According to vdW-DF2, Pt3RhCu2Al6 in I4mm (+2% biaxial strain in the (001) plane) (remark: doubtful) has an energy relative to the unstrained cell of 5.855 meV/atom.